Calculated properties

| compound | space group | functional | result |
|---|---|---|---|
| Hf3N2O3 | Cmcm, no. 63 | r2SCAN shifted to the HSE06 gap | RI (long-wavelength limit) 2.19; optical dielectric constant 4.78; refractive index at a wavelength of 589 nm 2.25; long-wavelength Δn 0.134; Δn at 589 nm 0.159; Abbe value 29 |
| CrSc2Se6Tl3 | C2/m, no. 12 | r2SCAN+rVV10 shifted to the HSE06 gap | RI (long-wavelength limit) 3.14; optical dielectric constant 9.89; refractive index at a wavelength of 589 nm 3.51; long-wavelength Δn 0.134; Δn at 589 nm 0.306; direct-transition absorption onset at α = 1 × 10⁴ cm⁻¹ 1.26 eV |
| BeCl3Tl | C2/m, no. 12 | r2SCAN shifted to the HSE06 gap+SOC | RI (long-wavelength limit) 1.90; optical dielectric constant 3.63; refractive index at a wavelength of 589 nm 1.95; long-wavelength Δn 0.028; Δn at 589 nm 0.030; Abbe value 29 |
| C6H4N2O | P21/c, no. 14 | r2SCAN+rVV10 shifted to the HSE06 gap | RI (long-wavelength limit) 1.94; optical dielectric constant 3.75; refractive index at a wavelength of 589 nm 2.06; long-wavelength Δn 0.565; Δn at 589 nm 0.702; Abbe value 8.6 |
| S3Sn2Tl2 | C2/c, no. 15 | r2SCAN+rVV10 shifted to the HSE06 gap | RI (long-wavelength limit) 3.22; optical dielectric constant 10.4; refractive index at a wavelength of 589 nm 4.11; long-wavelength Δn 0.238; Δn at 589 nm 0.595; direct-transition absorption onset at α = 1 × 10⁴ cm⁻¹ 1.40 eV |
| CuSeO4 | Pnma | r2SCAN shifted to the HSE06 gap | RI (long-wavelength limit) 1.87; optical dielectric constant 3.48; refractive index at a wavelength of 589 nm 1.91; long-wavelength Δn 0.036; Δn at 589 nm 0.040; Abbe value 27 |
| FeInIrO6 | P-31c, no. 163 | r2SCAN+U shifted to the HSE06 gap | RI (long-wavelength limit) 3.29; optical dielectric constant 10.8; refractive index at a wavelength of 589 nm 3.07; long-wavelength Δn 0.268; Δn at 589 nm 0.625; direct-transition absorption onset at α = 1 × 10⁴ cm⁻¹ 1.23 eV |
| CsS2Tm | R-3m, no. 166 | r2SCAN+rVV10 shifted to the HSE06 gap | RI (long-wavelength limit) 2.17; optical dielectric constant 4.72; refractive index at a wavelength of 589 nm 2.26; long-wavelength Δn 0.045; Δn at 589 nm 0.055; Abbe value 17 |